DFT results

We ran HSE12s on B11 TiCu (shear strain of +2.25% between the [110] and [001] directions) and found that its near-Fermi-level density of states (DOS, window half-width ≈ 0.2 eV) is 0.463 states/eV per atom, its Fermi velocity averaged over the Fermi surface is 4.380 10⁵ m/s, its energy relative to the unstrained structure is 1.851 meV/atom and its σ_shear is 1.767 GPa.
We ran rev-vdW-DF2 on Cu2MoCl6 (space group No. 148) (+1.5% (0001) biaxial strain) and found that its near-Fermi-level density of states (DOS, window half-width ≈ 0.2 eV) is 0.501 states/eV per atom, its spin polarisation in the vicinity of the Fermi level is 99.99 %, its highest spin moment of any atom is 1.753 μB, its energy relative to the unstrained structure is 1.376 meV/atom and its average in-plane stress (σxx + σyy)/2 (tensile > 0) is 0.879 GPa.
When PtNb2S6 (space group C2/m) is calculated with LDA (remark: doubtful: differences from other cells or methods may come from unequal k-meshes, smearings or other settings), the near-Fermi-level density of states (DOS, window half-width ≈ 0.2 eV) is 0.485 states/eV per atom.
When V2RhPt (space group No. 123) is calculated with SCAN+rVV10, the near-Fermi-level density of states (DOS, window half-width ≈ 0.2 eV) is 0.846 states/eV per atom and the Fermi velocity averaged over the Fermi surface is 4.168 10⁵ m/s.
We ran revTPSS on TiCo4Cu (space group No. 216) (remark: doubtful) and found that its near-Fermi-level density of states (DOS, window half-width ≈ 0.2 eV) is 1.165 states/eV per atom, its spin polarisation in the vicinity of the Fermi level is -66.36 % and its highest spin moment of any atom is 1.381 μB.
When Ni3PtCu3 (space group R3m) is calculated with r²SCAN, the near-Fermi-level density of states (DOS, window half-width ≈ 0.2 eV) is 0.847 states/eV per atom, the spin polarisation in the vicinity of the Fermi level is -59.20 % and the highest spin moment of any atom is 0.793 μB.
We ran PBEsol on AgPbSeBr (space group P4/nmm) and found that its near-Fermi-level density of states (DOS, window half-width ≈ 0.2 eV) is 0.168 states/eV per atom.
We ran LDA on LuHgPb (space group No. 194) and found that its near-Fermi-level density of states (DOS, window half-width ≈ 0.2 eV) is 0.350 states/eV per atom.
We ran OFR2 on Zr2Ti3Cr (space group No. 166) and found that its near-Fermi-level density of states (DOS, window half-width ≈ 0.2 eV) is 1.386 states/eV per atom, its spin polarisation in the vicinity of the Fermi level is -17.47 % and its highest spin moment of any atom is 2.272 μB.
When Ti2Pb (space group No. 63) is calculated with MGGAC, the near-Fermi-level density of states (DOS, window half-width ≈ 0.2 eV) is 1.133 states/eV per atom.
When SrNi2Sn2 (space group No. 139) is calculated with LDA, the near-Fermi-level density of states (DOS, window half-width ≈ 0.2 eV) is 0.649 states/eV per atom.
We ran HISS on Y2IrPd3 (space group R-3m) (at 4 GPa) and found that its near-Fermi-level density of states (DOS, window half-width ≈ 0.2 eV) is 0.516 states/eV per atom.
We ran optB88-vdW on Ti2WAl2 (space group No. 12) (-1.2% (001) biaxial strain) and found that its near-Fermi-level density of states (DOS, window half-width ≈ 0.2 eV) is 0.679 states/eV per atom.
When LaGaPBi (space group No. 20) is calculated with r²SCAN-L (remark: doubtful), the near-Fermi-level density of states (DOS, window half-width ≈ 0.2 eV) is 0.038 states/eV per atom.
When Ti2PtPdGa2 (space group No. 187) is calculated with PBEsol, the near-Fermi-level density of states (DOS, window half-width ≈ 0.2 eV) is 0.623 states/eV per atom.
When Nb5Pb (space group No. 65) is calculated with LDA, the near-Fermi-level density of states (DOS, window half-width ≈ 0.2 eV) is 0.873 states/eV per atom.
When Hf2Mn3Ni (space group R-3m) is calculated with GAM, the near-Fermi-level density of states (DOS, window half-width ≈ 0.2 eV) is 0.980 states/eV per atom.
When AsAl3N3Sb (space group No. 8) is calculated with optB88-vdW, the near-Fermi-level density of states (DOS, window half-width ≈ 0.2 eV) is 0.053 states/eV per atom.
We ran PBEsol on ordered InP0.5Sb0.5 (space group No. 115) (at 4.5 GPa) and found that its near-Fermi-level density of states (DOS, window half-width ≈ 0.2 eV) is 0.372 states/eV per atom and its Fermi velocity averaged over the Fermi surface is 10.18 10⁵ m/s.
When Mn2Rh3Sb (space group No. 164) (-3% (0001) biaxial strain) is calculated with PBEsol, the near-Fermi-level density of states (DOS, window half-width ≈ 0.2 eV) is 0.579 states/eV per atom, the spin polarisation in the vicinity of the Fermi level is -6.89 %, the highest spin moment of any atom is 3.677 μB, the magnetocrystalline anisotropy K per atom (K > 0 for an easy axis) is 0.099 meV/atom, the magnetocrystalline anisotropy constant K (K > 0 for an easy axis) is 1.121 MJ/m³ and the element-resolved orbital moment for the most magnetic element is 0.022 μB.
When HfTiC (space group No. 129) is calculated with HSE06, the near-Fermi-level density of states (DOS, window half-width ≈ 0.2 eV) is 0.351 states/eV per atom.
When InAl4N2As3 (space group No. 119) is calculated with optB86b-vdW, the near-Fermi-level density of states (DOS, window half-width ≈ 0.2 eV) is 0.128 states/eV per atom.
When SrAu3Ge (space group P4/nmm) is calculated with PBEsol+D3(BJ), the near-Fermi-level density of states (DOS, window half-width ≈ 0.2 eV) is 0.435 states/eV per atom.
We ran PBEsol on Pt3Ni (space group P4/mmm) (-0.8% uniaxial strain along [001]) and found that its near-Fermi-level density of states (DOS, window half-width ≈ 0.2 eV) is 1.500 states/eV per atom, its Fermi velocity averaged over the Fermi surface is 3.252 10⁵ m/s, its spin polarisation in the vicinity of the Fermi level is -18.03 %, its highest spin moment of any atom is 0.759 μB, its energy relative to the unstrained structure is 0.498 meV/atom and its applied uniaxial stress (σ > 0 for tension) is -1.253 GPa.